Computed values

r²SCAN run on Cu in Fm-3m, cleavage through a sheet of La on Cu sites in the (100) plane, 3.92 La per nm² or 1 per 4 primitive cells of the plane, neutral cell, cut between atomic planes 1.79 Å apart finished: cohesive stress at a rigid separation of 0.25 Å = 11.6 GPa, cohesive stress at a rigid separation of 0.45 Å = 15.2 GPa, cohesive stress at a rigid separation of 0.65 Å = 16.0 GPa, cohesive stress at a rigid separation of 0.9 Å = 14.7 GPa, cohesive stress at a rigid separation of 1.4 Å = 9.80 GPa, cohesive stress at a rigid separation of 2.2 Å = 3.91 GPa
r²SCAN run on TaN (tantalum mononitride) in No. 187, cleavage through a sheet of C on N sites in the (10-10) plane, WC-type lattice, C density 2.95 nm⁻² or 1 in 4 primitive plane cells, charge-neutral cell, cut between atomic layers 1.70 Å apart, exposing N on one side and Ta on the other (remark: r2SCAN probably overstates the clean faces' magnetism; the guest affects this cut only indirectly) finished: cohesive stress at a rigid separation of 2.2 Å = 4.02 GPa
r²SCAN run on Al₃Ir in No. 194, cleavage on the (01-12) plane, Na₃As-type crystal, split between atomic layers separated by 0.89 Å, exposing iridium and aluminum on each side finished: cohesive stress at a rigid separation of 0.15 Å = 13.2 GPa, cohesive stress at a rigid separation of 0.3 Å = 20.9 GPa, cohesive stress at a rigid separation of 0.45 Å = 24.9 GPa, cohesive stress at a rigid separation of 0.6 Å = 26.2 GPa, cohesive stress at a rigid separation of 0.8 Å = 24.8 GPa, cohesive stress at a rigid separation of 1.05 Å = 19.3 GPa
r²SCAN run on Ga2O3 in R-3c, cleavage on the (0001) plane, corundum-type structure, cut between atomic planes 0.60 Å apart, with Ga outermost on both sides finished: cohesive stress at a rigid separation of 0.15 Å = 21.7 GPa, cohesive stress at a rigid separation of 0.3 Å = 32.3 GPa, cohesive stress at a rigid separation of 0.45 Å = 37.9 GPa, cohesive stress at a rigid separation of 0.53 Å = 38.4 GPa, cohesive stress at a rigid separation of 0.6 Å = 38.1 GPa, cohesive stress at a rigid separation of 0.8 Å = 34.6 GPa
r²SCAN run on PtSi (platinum silicide) in No. 62, cleavage on the (101) plane, MnP prototype, lattice parameters b < a < c, cut across a 0.78 Å interplanar gap, each side ending in Si (remark: in r2SCAN the structure is unstable, or nearly so, even before it's strained) finished: cohesive stress at a rigid separation of 1.05 Å = 17.5 GPa, cohesive stress at a rigid separation of 1.4 Å = 8.30 GPa, cohesive stress at a rigid separation of 1.9 Å = 3.42 GPa, cohesive stress at a rigid separation of 2.6 Å = 1.37 GPa, cohesive stress at a rigid separation of 3.6 Å = 0.47 GPa
r²SCAN run on Si (silicon) in No. 227, cleavage through a sheet of P on Si sites in the (111) plane, 3.9 P atoms/nm² (1 per 2 primitive surface cells), charge-neutral supercell, cleaved between atomic layers 2.36 Å apart finished: cohesive stress at a rigid separation of 0.25 Å = 15.7 GPa, cohesive stress at a rigid separation of 0.39 Å = 17.4 GPa, cohesive stress at a rigid separation of 0.45 Å = 17.3 GPa, cohesive stress at a rigid separation of 0.65 Å = 14.7 GPa, cohesive stress at a rigid separation of 0.9 Å = 11.9 GPa, cohesive stress at a rigid separation of 1.4 Å = 8.24 GPa